Simulation summary

[r²SCAN+rVV10] Ba2CdTe3 in Pnma, neutral V_Cd: change in net magnetic moment per vacancy = 0.00 μB